rhombohedral LaRu₂FeO₆ (space group R3, rhombohedral), +1.2% (0001) biaxial strain | DFT-HSE06 | calculated E_gap 0.00 eV
hexagonal Ti₃C₂As (space group P6₃/mmc, hexagonal), -3% (10-10) biaxial strain | DFT-PBEsol | calculated E_gap 0.00 eV
rhombohedral K₂InYI₆ (space group R3, rhombohedral) | DFT-HSE06 | calculated E_gap 3.45 eV
tetragonal Cs₂AgCuBr₆ (space group I4/mmm, tetragonal), +1% (001) biaxial strain | vdW-DF-cx | calculated E_gap 0.00 eV
monoclinic CdGeBr₄ (space group C2/m, monoclinic) | evGW0@PBEsol | calculated E_gap 3.68 eV
trigonal Cs₂LiVI₆ (space group P-3m1, trigonal), +2% strain applied along the [0001] axis | PBEsol+DMFT | calculated E_gap 0.51 eV
monoclinic MnCrB₈ (space group P2/m, monoclinic) | DFT-HSE06 | calculated E_gap 0.00 eV
orthorhombic Ni₃Au₃Ga₂ (space group Pmmm, orthorhombic) | DFT-HSE06 | calculated E_gap 0.00 eV
trigonal In₃AlAs₂Sb₂ (space group P3m1, trigonal) | r2SCAN0 | calculated E_gap 0.83 eV
MgTl2HfTe4 (space group P4/nbm) | DFT-PBEsol | calculated E_gap 1.23 eV
rhombohedral CdGaSbSe (space group R3m, rhombohedral) | GW (G₀W₀@r2SCAN) | calculated E_gap 1.01 eV
rhombohedral RbScSSe (space group R3m, rhombohedral) | SCAN+rVV10 | calculated E_gap 1.82 eV